Simulation summary

Task: estimate the r2SCAN+rVV10 result for the reaction O-SiH(NMe2)2* + NH3 → O-SiH(NH2)(NMe2)* + HNMe2 (co-reactant's ligand exchange; following O-H* + SiH(NMe2)3 → O-SiH(NMe2)2* + HNMe2; the grafted Si is bonded to one O of the surface) on hydroxylated α-cristobalite SiO2(101) with 4.9 single silanols per nm² (lateral cell area of 1.63 nm²).
Answer: change in zero-point energy on adsorption, before reaction 0.11 eV and ΔZPE of reaction (separated reactants → separated products) 0.07 eV

Q: What does r2SCAN+rVV10 give for the reaction BH3(g) → BH2* + H* (dissociative adsorption) at two neighbouring rebonded atoms at a step's foot (bare Si and bare Si) on clean Si(001)-2×1 with rebonded SB steps (4.73 nm² cell) (remark: other bonds change too; the steps were kept buckled, though a level form with spins is lower in some methods)?
A: The change in zero-point energy on adsorption, before reaction is 0.06 eV.